DFT results

Crystal & Space group & Method & Static k value \\
\hline
CaZr(AsO4)2 & I-4m2 & r2SCAN & 12 \\
Sr2MnN3 & P-1 & r2SCAN and HSE06 & 19 \\